scandium indium telluride ScInTe2 [P63/mmc] | LDA | C33: 83.11 GPa | C44: 31.98 GPa | ν (Hill average): 0.237 | longitudinal sound speed in the polycrystalline material: 3.550 km/s | v_t (polycrystal): 2.084 km/s | Debye characteristic temperature from elastic data: 225.6 K
Ti3Fe2Ga3 [P-62m] | HSE06 | C33: 271.1 GPa | C44: 93.76 GPa | ν (Hill average): 0.265 | longitudinal sound speed in the polycrystalline material: 6.299 km/s | v_t (polycrystal): 3.562 km/s | Debye characteristic temperature from elastic data: 487.5 K
chromium germanide Cr7Ge [Pm-3], -0.5% biaxial strain parallel to (001) | PBEsol | cell volume per atom: 11.4 Å^3/atom
beryllium cadmium sulfide BeCd3S4 [P-43m] | r²SCAN | unit-cell edge length a: 5.615 Å | mass density: 4.450 g/cm3 | mean nearest-neighbor separation: 2.298 Å | shortest Cd–neighbor distance in the first coordination shell: 2.537 Å | d_max from Cd to its first coordination shell: 2.537 Å
Au2Bi2O2SSe [P4mm] | r²SCAN+rVV10 | hole eff. mass (directional harmonic avg.): 0.345 m₀
Mg4ZnCdSe6 [C2/m] | HSE06 | formation energy per atom: -1.11 eV/atom
silver cadmium indium sulfide AgCd2InS4 [I-42m], at p = 3 GPa | PBEsol | lowest q = 0 optical phonon frequency ν_opt (minus sign if imaginary): 33.95 cm^-1
Mn6Mo2W [Fmmm] | PBEsol | cell volume per atom: 12.4 Å^3/atom